Computed values

DFT (LDA) gives Hf2 Ir2 La1(100) surface in I4/mmm (slab thickness = 4.5 Å) (remark: doubtful: it includes the strain energy of another functional's geometry) a specific surface energy of 1.7 J m-2. DFT (LDA) gives C1 Cr1 Mo1 N1(11-20) surface in P-3m1 (slab thickness = 4.1 Å) (remark: doubtful: it includes the strain energy of another functional's geometry) a specific surface energy of 3.5 J m-2. HISS+SOC predicts that the (001) surface of Ta2RuPt in C2/m (4.8 Å film) (remark: doubtful: it includes the strain energy of another functional's geometry) has a specific surface energy of 2.5 J m-2. PET-MAD-S 1.6 (machine-learned potential) gives Cu1 Te2 Ti6(10-10) surface in P-62m (slab thickness = 6.1 Å) a specific surface energy of 1.4 J m-2. DFT-r2SCAN gives Sn1 Ta2(001) surface in I4/mmm (slab thickness = 9.0 Å) a specific surface energy of 3.6 J m-2. optB88-vdW predicts that the (100) surface of CaIrCoSi2 in I-4m2 (7.9 Å film) (remark: doubtful: it includes the strain energy of another functional's geometry) has a specific surface energy of 2.0 J m-2. HSEsol gives the (11-20) surface of VB3 in R-3m (5.8 Å film) (remark: doubtful: it includes the strain energy of another functional's geometry) a specific surface energy of 3.7 J m-2. optB86b-vdW gives Al1 Ta1 Y1(100) surface in P4/nmm (slab thickness = 6.1 Å) (remark: doubtful: it includes the strain energy of another functional's geometry) a specific surface energy of 1.9 J m-2. BEEF-vdW predicts that Co1 Pd1 Si1(100) surface in P4/nmm (slab thickness = 7.0 Å) (remark: doubtful: it includes the strain energy of another functional's geometry) has a specific surface energy of 2.0 J m-2. DFT-HSE06 predicts that Rh2 Y2 Zn1(100) surface in C2/c (slab thickness = 4.8 Å) (remark: doubtful: it includes the strain energy of another functional's geometry) has a specific surface energy of 1.3 J m-2. r²SCAN+D3(BJ) gives Ag1 Ga1 S3 Zn1(010) surface in Cm (slab thickness = 5.7 Å) (remark: doubtful: it includes the strain energy of another functional's geometry) a specific surface energy of 0.6 J m-2. EAM (force field) gives ordered Zr0.2Ti0.8(101) surface in I4/m (slab thickness = 10.5 Å) a specific surface energy of 1.6 J m-2. DFT-r2SCAN gives ordered Hf0.75Zr0.25C(110) surface in P4/mmm (slab thickness = 4.6 Å) a specific surface energy of 1.9 J m-2. DFT-HSE06 gives ordered In0.75Al0.25Sb(100) surface in C2/m (slab thickness = 14.0 Å) (remark: doubtful: it includes the strain energy of another functional's geometry) a specific surface energy of 0.4 J m-2. r²SCAN+rVV10 predicts that Ge6 Ni6 Y1(10-11) surface in P6/mmm (slab thickness = 3.8 Å) (remark: doubtful: it includes the strain energy of another functional's geometry) has a specific surface energy of 1.6 J m-2. MACE-MPA-0 (machine-learned potential) predicts that the (10-11) surface of Ir3Rh3Pt in R-3 (11.2 Å film) has a specific surface energy of 2.5 J m-2. DFT-r2SCAN gives the (100) surface of SrPtZn in P4/nmm (4.3 Å film) a specific surface energy of 0.8 J m-2. DFT-r2SCAN gives the (111) surface of Y2Ni6B in Fm-3m (4.5 Å film) a specific surface energy of 1.4 J m-2. SCAN predicts that lithium iodate(10-10) surface in P6_3 (slab thickness = 14.0 Å) (remark: doubtful: it includes the strain energy of another functional's geometry) has a specific surface energy of 0.5 J m-2. PET-MAD-S 1.6 (machine-learned potential) predicts that ordered PbS0.25Se0.75(010) surface in C2/m (slab thickness = 4.3 Å) has a specific surface energy of 0.2 J m-2. DFT-HSE06 gives the (10-10) surface of Mg3Y3Ir2Au in P-62m (6.4 Å film) (remark: doubtful: it includes the strain energy of another functional's geometry) a specific surface energy of 1.3 J m-2. PET-MAD-S 1.6 (machine-learned potential) gives ordered Cd0.2Hg0.8Te(100) surface in Imm2 (slab thickness = 9.2 Å) (remark: doubtful: the cells may differ in a second way, such as a distortion that only some of them made, so their differences needn't come from the stated change) a specific surface energy of 0.2 J m-2. PBEsol+SOC gives Fe4 Mo1 Ta1(10-10) surface in P-3m1 (slab thickness = 4.0 Å) a specific surface energy of 3.3 J m-2. N12 gives Co1 Mo1 P2(11-20) surface in P6_3/mmc (slab thickness = 8.2 Å) (remark: doubtful: it includes the strain energy of another functional's geometry) a specific surface energy of 2.5 J m-2. DFT-HSE06 gives As4 Ga4 In1 N1(010) surface in Cm (slab thickness = 5.9 Å) (remark: doubtful: it includes the strain energy of another functional's geometry) a specific surface energy of 0.6 J m-2. HSE12s predicts that Pd1 Rh2 Ti3(110) surface in P4/mmm (slab thickness = 8.2 Å) (remark: doubtful: it includes the strain energy of another functional's geometry) has a specific surface energy of 1.8 J m-2. r²SCAN+D4 gives ordered InAs0.2Sb0.8(100) surface in I-4 (slab thickness = 10.2 Å) (remark: doubtful: the cells may differ in a second way, such as a distortion that only some of them made, so their differences needn't come from the stated change) a specific surface energy of 0.7 J m-2. DFT-r2SCAN predicts that Pb3 Se1 Te2(001) surface in P4/nmm (slab thickness = 18.8 Å) (remark: doubtful) has a specific surface energy of 0.2 J m-2. DFT-HSE06 predicts that the (110) surface of Zr3TiRh4 in P4/mmm (8.8 Å film) (remark: doubtful: it includes the strain energy of another functional's geometry) has a specific surface energy of 1.6 J m-2. HSEsol predicts that C2 O1 Sc8(110) surface in C2/m (slab thickness = 11.2 Å) (remark: doubtful: it includes the strain energy of another functional's geometry) has a specific surface energy of 1.5 J m-2. PBEsol+D3(BJ) predicts that the (110) surface of BaSr3S4 in P4/mmm (15.2 Å film) (remark: doubtful: it includes the strain energy of another functional's geometry) has a specific surface energy of 0.7 J m-2. DFT-HSE06 gives the (11-20) surface of SrMg2Zn2In2 in R-3m (11.5 Å film) (remark: doubtful: it includes the strain energy of another functional's geometry) a specific surface energy of 0.8 J m-2.